V_O–N complex near the a-Al₂O₃/a-InGaZn₄O₇ interface, depth in a-InGaZn₄O₇ = 0.2 Å, relative to interface 2
functional: TASK
remark: one site in one model; the glass itself may hold the carrier; the same calculation in HSE06 missed its lab check
+2/0 CTL referenced to the VBM of amorphous InGaZn₄O₇: 0.79 eV